Formula  Space group  Case  Method  Remark  Spin population summed over all B atoms [electrons]  Spin population summed over all N atoms [electrons]  Spin population summed over all O atoms [electrons]
BN  F-43m  O on N's site next to a vacancy of N, charge +1, spin 1/2, about Cs symmetry  PBEsol on HSE06 geometries  this charge is never the stable one  0.80  0.16  0.04